DFT results

MnSbSe4 in P2/m by r²SCAN+rVV10 => manganese 3d density of states at the Fermi energy per eV per manganese atom 0.49, antimony 5s density of states at the Fermi energy per eV per antimony atom 0.25, antimony 5p density of states at the Fermi energy per eV per antimony atom 0.047, selenium 4p density of states at the Fermi energy per eV per selenium atom 0.32
Na2YInO4 in P2/m by HSE06 hybrid DFT => calculated band gap E_g 4.11 eV
CaPdAlGe2 in I-4m2 by r2SCAN meta-GGA => shortest Ge–Ge bond length 2.47 Å, shortest Al–Ge distance 2.55 Å, shortest Pd–Ge distance 2.55 Å, shortest Ca–Ge distance 3.18 Å
Rb2KPuO5 in Immm by r2SCAN meta-GGA => bulk modulus B 45 GPa
Zr5Ru4Cu in P4/mmm by r2SCAN meta-GGA => Im ε_inter at ħω = 0.5 eV 44, Im ε_inter at ħω = 0.75 eV 38, Im ε_inter at ħω = 1 eV 31, Im ε_inter at ħω = 1.25 eV 33, Im ε_inter at ħω = 1.5 eV 29, Im ε_inter at ħω = 2 eV 22
AsSBr in P21/c by r²SCAN+rVV10 => number of electrons in occupied 4s states per As atom 1.8, band center ε_4s − E_VBM of occupied As states -9.85 eV, number of electrons in occupied 4p states per As atom 2.6, number of electrons in occupied 3p states per S atom 4.3, band center ε_3p − E_VBM of occupied S states -2.48 eV, number of electrons in occupied 4p states per Br atom 5.3
YMgCuZn in F-43m by r2SCAN meta-GGA => spectral reflectance R(λ) at 450 nm 41 %, spectral reflectance R(λ) at 550 nm 30 %, spectral reflectance R(λ) at 633 nm 56 %, spectral reflectance R(λ) at 650 nm 60 %
Sc4GaSe2S in P2/m by r2SCAN meta-GGA => real part ε_1 of the complex permittivity for 633 nm light 0.44, imaginary part of the dielectric function at 633 nm 11